Calculated properties

| crystal | system | theory | remark | ¹⁷O C_Q [MHz] |
|---|---|---|---|---|
| am-InGaZnO4 | O atom (bonded to 1 In, 1 Ga and 2 Zn; 3.60 Å from the defect) at interstitial H (charge +1; as a hydroxyl; nearest metals In at 2.4 Å, Zn at 2.5 Å, Zn at 2.6 Å, In at 2.6 Å and Ga at 2.7 Å) | LAK on r2SCAN geometries | such values missed their lab check; a learned potential made the glass | 2.94 |